Crystal & Symmetry & System & Method & Remark & CQ(¹⁷O) [MHz] & Local spin population from Voronoi analysis [electrons] \\
\hline
beta-Ga2O3 & C2/m & P on O's site, charge +2, spin 1/2, on the O site with 3 Ga at a mean 1.91 Å, about C1 symmetry, nucleus: O with 4 Ga at 1.89 to 2.14 Å, 3.03 Å from the atom with the most spin & r2SCAN on HSE06 geometries & this charge is never the stable one & -2.51 & 0.046 \\
monoclinic hafnium dioxide & - & Mo_{Hf} center, charge -2, spin 1, about C1 symmetry, nucleus: O with 3 Hf at 2.07 to 2.12 Å, 2.65 Å from the atom with the most spin & r2SCAN on HSE06 geometries & this charge is never the stable one & 1.40 & 0.052 \\
alpha-quartz SiO2 & P3221 & Al on Si's site next to interstitial Cu, charge +1, spin 1/2, about C1 symmetry, nucleus: O with 2 Si at 1.63 to 1.66 Å, 2.4 Å from the atom with the most spin & r2SCAN on HSE06 geometries & - & -4.64 & 0.022 \\
argutite (germanium oxide) & - & Cu_{Ge} center, charge -1, spin 1, about D2h symmetry, nucleus: O with 2 Ge at 1.84 Å and 1 Cu at 1.96 Å, 1.96 Å from the atom with the most spin, mean of 2 alike & r2SCAN on HSE06 geometries & - & 8.30 & 0.116 \\